First-principles data

Formula & Space group & System & Method & Remark & Result \\
\hline
Si(111) with an on-top H monolayer (one per top Si) in which Cl replaces H at an areal density of 7.8 nm⁻² & - & recoil ejection of Cl from the surface, single recoil event of 4.972 eV, outermost Cl knocked outward at 0° to the surface normal, 1 Cl-Si bond to the substrate, 1.15 nm² supercell at 0 K & r2SCAN molecular dynamics & - & instantaneous restoring force experienced by Cl at time 10.26 fs 2.83 eV/Å; instantaneous restoring force experienced by Cl at time 23.04 fs 2.37 eV/Å; instantaneous restoring force experienced by Cl at time 39.4 fs 1.81 eV/Å; instantaneous restoring force experienced by Cl at time 57.49 fs 0.97 eV/Å; instantaneous restoring force experienced by Cl at time 85.31 fs 0.29 eV/Å \\
lone manganese adatom on suspended monolayer graphene with a subnanometre one-ring pore (six C atoms removed) whose 6 edge atoms are each capped by one fluorine atom & - & - & r2SCAN+rVV10 & not checked against measurements; the top is a crossing of two electronic states; a trap on the path costs more to leave & E_b for penetration through the sheet, from the landing site 1.03 eV \\
layer of CH3 adsorbed on the silicon-terminated (10-11) face of hexagonal-phase MoSi2 & - & surface cell area 1.07 nm² & optB88-vdW//rev-vdW-DF2 & not checked against measurements; the surface itself rearranges; at best metastable in rev-vdW-DF2; may be far too high, as forms that rebuild the surface were set aside & integral adsorption energy per adsorbate at 13.1 nm⁻² (negative if bound) -1.59 eV \\
the aqueous equilibrium [FeCl(H2O)5]²⁺ ⇌ [FeCl(OH)(H2O)4]⁺ + H⁺ & - & - & ωB97M-V/SMD//B3LYP-D4 with 12 explicit outer waters & this method missed its lab check; the method's mean absolute error on like measurements is 1.6 log units & pKa value at 25 °C 3.2; standard reaction Gibbs energy at 25 °C 18.1 kJ/mol \\
RhAl & Pm-3m & Cl migration by the interstitial mechanism & PBEsol on rescaled r2SCAN geometries & not checked against measurements; the small cell strains the interstitial, raising its energy; the small cell strains the saddle, raising its energy & migration energy for three-dimensional diffusion excluding zero-point energy 0.37 eV; migration energy E_m for three-dimensional diffusion including r2SCAN ZPE 0.36 eV \\
amorphous InGaZnO4 of low density (5.53 g/cm³) & - & O atom (bonded to 1 Ga and 2 Zn; 3.27 Å from the defect) at interstitial H (charge -1; as a hydroxyl; nearest metals Zn at 2.4 Å, Ga at 2.4 Å, Ga at 2.5 Å, Ga at 2.6 Å and In at 2.7 Å) & LAK on r2SCAN geometries & such values missed their lab check; a learned potential made the glass; metals trap two of the electrons, and in HSE06 such forms are almost never as stable as charge +1; includes a lasting rearrangement of the glass & ¹⁷O quadrupole coupling C_Q (eQV_zz/h) 3.83 MHz \\
SiCl4 adsorbed on Si0.5Ge0.5(100), with OH on each dimer's Si and H on its Ge, on alternate sides of the row & - & coverage 0.82 per nm², intact & RPA@PBEsol//r2SCAN+rVV10 & not checked against measurements; one random arrangement of the alloy & binding energy to the surface (negative if bound) -0.28 eV \\
Nb-doped 2H-MoSe2 (P63/mmc) with 3.12% of Mo sites substituted (5.0×10²⁰ cm⁻³) & - & bulk layered structure, periodically repeated neutral impurities, r2SCAN+rVV10 lattice of the pure host, spin-orbit coupling not included & LAK on r2SCAN+rVV10 geometries & not checked against measurements & rms hole–impurity matrix element times supercell volume at momentum transfer 0.95 Å⁻¹, 0.30 eV from the band edge 35 eV Å³ \\
dissociation step *CH2C → *CH2 + *C on the (211) facet of Ir & - & - & harmonic transition-state theory on RPBE//rev-vdW-DF2 & - & log₁₀ of the forward rate constant k_f (s⁻¹) at 200 °C -4.9; log₁₀ of the forward rate constant k_f (s⁻¹) at 300 °C -1.7; log₁₀ of the forward rate constant k_f (s⁻¹) at 400 °C 0.5; common logarithm of the rate constant of the back reaction in s⁻¹ per site, at 300 °C and unit coverages -2.2 \\
In-Ga-Zn oxide (amorphous, 3:1:1 metal atomic ratio) & - & O atom (neighbours In at 2.06 Å (which has 5 O), In at 2.09 Å (5 O), In at 2.15 Å (5 O)), quenched, defect-free, sample ID 1, 1 eV broadening applied, energy calibrant: measured ZnO peak & LAK with a full core hole on r2SCAN geometries & such values missed their lab check; a learned potential made the glass & leading-edge position of the O K-edge XAS at σ_abs = 0.25 Mb 531.59 eV; E_centroid (O K-edge XAS, 528–548 eV) 538.02 eV; O K-edge NEXAFS peak position (1st of 2) 535.6 eV; position of the 2nd of 2 oxygen K-edge absorption peaks 540.8 eV \\
gaseous W(CO)3(NH3) & - & name: amminetricarbonyltungsten & ωB97M-V without VV10//ωB97X-D3(BJ) & - & molecular dipole moment 10.68 D \\
formation of Mo(HCl)(NH)* from Mo(NH2)Cl* on the Mo/N-terminated (001) surface of β-Mo2N & - & - & optB88-vdW//rev-vdW-DF2 & the same calculation in rev-vdW-DF2 missed its lab check; the program warned about an electronic state & activation energy from the adsorbed reactant 2.80 eV \\
wet-etch step in which aqueous F⁻ breaks the Si-N bond of the SiCN cluster model Si(OH)3-NHCH3 & - & 3 additional explicit water molecules, 1 M etchant, associative mechanism & LC-ωPBE-D3(BJ)/SMD//B3LYP-D4 & this method missed its lab check; the change with temperature is unreliable; ωB97M-V's Si-N barriers are far below those from measured etch rates & lg(k/s⁻¹) per bond from Eyring theory at 80 °C and c(etchant) = 1 mol/L 4.2 \\
adsorbed HF on Mo(111) & - & - & detailed balance with unit sticking on RPBE//rev-vdW-DF2 & the same calculation in rev-vdW-DF2 missed its lab check on binding energies & log10 of the desorption rate constant in s⁻¹ at 200 °C 11.9; log10 of the desorption rate constant in s⁻¹ at 300 °C 12.3; log10 of the desorption rate constant in s⁻¹ at 400 °C 12.6 \\
rearranged amorphous Si3N4 with NH2 and NH groups & - & one impact of a neutral 5 eV H atom, normal incidence, impact parameters 1.12 Å to N (4.2 Å deep) and 0.41 Å to Si (5.2 Å deep), slab at 0 K, depth measured from the topmost host atom, positive inward & r2SCAN molecular dynamics & the total energy wasn't well conserved; one trajectory, not a mean; a learned potential made the glass & slab KE at t = 55.4 fs 0.44 eV; slab KE at t = 96.7 fs 0.41 eV \\
Si/Ti-terminated FeB-type TiSi(001) with a flat, clean surface & - & cut with its top layer 1.13 Å above the next (Si/Ti) layer, primitive surface cell & DFT-r2SCAN & not checked against measurements & probability of electron reflection into another band 0.07 \\
a-SiO2 terminated by OH at an areal density of 4.1 nm⁻² & - & band of the skeletal bend at N bonded to two C and Hf (mixed with the skeletal bend at Hf bonded to two N and two O; 2 modes per cell) at the reacting site after the step O-H* + O-Hf(NEtMe)3* → (O)2Hf(NEtMe)2* + HNEtMe (earlier: Hf(NEtMe)4 binds at O-H and loses NEtMe as HNEtMe), cell area 1.5 nm² & rev-vdW-DF2 & not checked against measurements; one small patch, and a learned potential made the glass; the product may have lower forms & infrared band strength per cell for out-of-plane polarisation 7.5 km/mol \\
the aqueous cleavage of the Ge-Cl bond of Ge(OH)3-Cl by H2O2 (keeping its O-O bond) & - & 3 further explicit waters, etchant at 1 mol/L, associative path & ωB97M-V/SMD//B3LYP-D4 & this method missed its lab check; the change with temperature is unreliable & maximum Gibbs energy rise from the reactants or any minimum to a later transition state at 80 °C 63.8 kJ/mol; lg(k/s⁻¹) per bond from Eyring theory at 80 °C and c(etchant) = 1 mol/L 3.4 \\
isolated neutral Ti–Ti atom pair & - & lowest-lying state found, central collision (b = 0), energy in the centre-of-mass frame & scalar-relativistic LDA & not checked against measurements & apsis of the collision at 1000 eV 0.4881 angstrom; apsis of the collision at 3000 eV 0.3275 angstrom \\
an isolated pair of neutral Al and Ag atoms & - & lowest electronic state found, relative to the separate atoms & scalar-relativistic MP2 & not checked against measurements & potential energy of interaction with the atoms 1.1 Å apart 62.68 eV; potential energy of interaction with the atoms 1.2 Å apart 39.25 eV; potential energy of interaction with the atoms 1.3 Å apart 24.64 eV; potential energy of interaction with the atoms 1.4 Å apart 15.27 eV; potential energy of interaction with the atoms 1.5 Å apart 9.187 eV; potential energy of interaction with the atoms 1.6 Å apart 5.162 eV \\
the transition state of the gas-phase oxidative addition Rh(acac) + CH4 → RhH(acac)(CH3) & - & triplet path; acac: acetylacetonate & ωB97X-D3(BJ) & - & length of the breaking C–H bond 1.72 angstrom; order of the breaking carbon-hydrogen bond from Mayer analysis 0.26; d(Rh–C) of the forming bond 2.06 angstrom; Mayer bond order of the forming Rh-C bond 0.84; d(Rh–H) of the forming bond 1.56 angstrom; Mayer bond order of the forming Rh-H bond 0.74 \\
RuSi & #221 & under [100] uniaxial tensile stress & DFT-r2SCAN & this method missed its lab check; in r2SCAN an instability sets in before the peak & ideal tensile strength (first maximum of the true stress) 29.8 GPa; σ_ideal/E 0.062 \\
AlH2Cp adsorbed on Al/Sc-terminated Al3Sc(111) & - & - & RPBE//rev-vdW-DF2 & the same calculation in rev-vdW-DF2 missed its lab check on binding energies; some starts fell apart, so it may be short-lived & adsorption free energy in the harmonic approximation at 200 °C and 10 Pa 0.60 eV; adsorption free energy in the harmonic approximation at 300 °C and 10 Pa 0.87 eV; adsorption free energy in the harmonic approximation at 400 °C and 10 Pa 1.14 eV \\
a free-standing (001) film of 12 cation layers cut from polar orthorhombic (Pca21) Hf0.5Zr0.5O2 & - & polar axis c, Hf and Zr in alternate planes, with 1 × (OH⁻ added on the positive face and H⁺ added on the negative face) per 26 Å² cell & r2SCAN+rVV10 & not checked against measurements & ECoN in cation layer 7 (numbered from the positive face of the polarization) 6.8; ECoN in cation layer 8 (numbered from the positive face of the polarization) 6.8; ECoN in cation layer 9 (numbered from the positive face of the polarization) 6.8; ECoN in cation layer 10 (numbered from the positive face of the polarization) 6.8; ECoN in cation layer 11 (numbered from the positive face of the polarization) 6.7; ECoN in cation layer 12 (numbered from the positive face of the polarization) 5.7 \\